{"compound": "In₅PS₃Sb₂", "space_group": "Pmm2", "method": "r2SCAN", "volume per atom [Å^3/atom]": 31}
{"compound": "BiP₂S₂Sb", "space_group": "P1", "method": "MACE-MPA-0+D3(BJ) (machine-learned potential)", "remark": "doubtful: it relaxed to a cell whose proportions differ from the given one's by over 8%", "volume per atom [Å^3/atom]": 24}
{"compound": "CeNi2Ge2", "space_group": "I4/mmm", "method": "PET-OMat-S (machine-learned potential)", "volume per atom [Å^3/atom]": 17}
{"compound": "GaNiTa", "space_group": "P-6m2", "method": "PET-OMat-S (machine-learned potential)", "volume per atom [Å^3/atom]": 14}